DFT results

Crystal, Symmetry, System, Theory, Result
Co4NbTi5, "P4/mmm, No. 123", -, CHGNet 0.3.0 (machine-learned potential), mean atomic volume 14.1 A^3/atom
Cd2Se5Zn3, "I-4m2, No. 119", +2.4% (001) biaxial strain, r2SCAN+D3(BJ), hole eff. mass (directional harmonic avg.) 0.329 m₀; E_strain 5.243 meV per atom; direction-averaged in-plane stress σip (positive for tension) 1.386 GPa
Zn2SeTe, Pmmn, -, DFT-PBEsol, formation energy from the elements -0.27 eV atom⁻¹
Mg6S5Se, C2/m, -, DFT-PBEsol, total (electronic + ionic) dielectric constant 15.3